Computed values

We ran PBE0 on Ruddlesden-Popper barium orthostannate (I4/mmm) and found that its calculated width of the largest electronic gap close to EF is 5.187 eV and its calculated gap between the highest occupied and lowest unoccupied levels is 5.187 eV.

When Cd2GeAs4 (Pnma) is calculated with MN12-SX, the calculated width of the largest electronic gap close to EF is 0.569 eV and the calculated gap between the highest occupied and lowest unoccupied levels is 0.569 eV.

We ran HSE06 on a neutral Sb monovacancy in ScSbO4 (C2/c) (24 atoms per supercell) and found that its calculated width of the largest electronic gap close to EF is 1.859 eV, its calculated gap between the highest occupied and lowest unoccupied levels is 0.302 eV, its total magnetic moment per cell is 5 μ_B and its maximum local spin moment is 1.278 μ_B.

When the neutral O interstitial in Li4RuH6 (R-3c) (44 atoms per supercell) is calculated with HSE06, the calculated width of the largest electronic gap close to EF is 3.696 eV and the calculated gap between the highest occupied and lowest unoccupied levels is 3.696 eV.

We ran optPBE-vdW on a neutral Zn-on-Be antisite defect in BeCdZn2S4 (R3m) (32 atoms per supercell) and found that its calculated width of the largest electronic gap close to EF is 1.756 eV and its calculated gap between the highest occupied and lowest unoccupied levels is 1.756 eV.

When Si substituting for Ga (next to 2 As and 2 Sb) in Ga2Al2AsSb3 (Pmm2) (1 in 8) is calculated with HSE06, the calculated width of the largest electronic gap close to EF is 0.527 eV and the calculated gap between the highest occupied and lowest unoccupied levels is 0.000 eV.

We ran B1WC on Al substituting for In (site 1 of 2) in CdIn2SeTe3 (P1) (1 in 10) and found that its calculated width of the largest electronic gap close to EF is 1.777 eV and its calculated gap between the highest occupied and lowest unoccupied levels is 1.777 eV.

We ran r²SCAN on Sr2LaInTe4 (P2/m) and found that its calculated width of the largest electronic gap close to EF is 0.284 eV and its calculated gap between the highest occupied and lowest unoccupied levels is 0.284 eV.

We ran GW (G0W0@r2SCAN) on a neutral Cs-on-K antisite defect in CsK2Br3 (P-3m1) (24 atoms per supercell) and found that its calculated width of the largest electronic gap close to EF is 6.963 eV and its calculated gap between the highest occupied and lowest unoccupied levels is 6.963 eV.

When Cd incorporated on the Zn sublattice in ZnInPS (R3m) (1-in-7 replacement) is calculated with PBEsol+D3(BJ), the calculated width of the largest electronic gap close to EF is 0.685 eV and the calculated gap between the highest occupied and lowest unoccupied levels is 0.685 eV.

When a neutral Sr monovacancy in SrSnF6 (R-3) (32 atoms per supercell) is calculated with HSE06, the calculated width of the largest electronic gap close to EF is 6.892 eV, the total magnetic moment per cell is 2 μ_B and the maximum local spin moment is 0.295 μ_B.

When a neutral S vacancy in a sheet of GeS (32-atom cell) is calculated with HISS, the calculated width of the largest electronic gap close to EF is 1.912 eV and the calculated gap between the highest occupied and lowest unoccupied levels is 1.912 eV.

Measurements on undoped Nb2O5 (amorphous) find a band gap of 3.4 eV. When Ni incorporated on the Nb sublattice in B-niobia (1-in-8 replacement) is calculated with r2SCANh, the calculated width of the largest electronic gap close to EF is 1.846 eV, the calculated gap between the highest occupied and lowest unoccupied levels is 1.846 eV, the total magnetic moment per cell is 1 μ_B and the maximum local spin moment is 0.848 μ_B.

We ran HISS+SOC on a neutral Te-on-W antisite defect (12-fold site) in a sheet of WSTe (36 atoms per supercell) and found that its calculated width of the largest electronic gap close to EF is 0.660 eV.

When Al6As5Sb (R3) is calculated with HSE06, the calculated width of the largest electronic gap close to EF is 2.109 eV and the calculated gap between the highest occupied and lowest unoccupied levels is 2.109 eV.

We ran PBEsol+D3(BJ) on Ga7AlP8 (Pm) and found that its calculated width of the largest electronic gap close to EF is 1.382 eV and its calculated gap between the highest occupied and lowest unoccupied levels is 1.382 eV.